{"compound": "zinc-blende gallium phosphide", "space_group": "F-43m, no. 216", "system": "P vacancy, charge 0, spin 1/2, about Cs symmetry, nucleus: P with 4 Ga at 2.35 to 2.39 Å, 4.54 Å from the atom with the most spin, mean of 2 alike", "method": "PBEsol on HSE06 geometries", "remark": "this charge is never the stable one; the isotropic part lacks core polarization; in a test radical the isotropic part was over 25% off the all-electron value", "isotropic component of the phosphorus-31 hyperfine tensor [MHz]": 50.8, "dipolar ³¹P hyperfine coupling T (A∥ = A_iso + 2T) [MHz]": 8.49}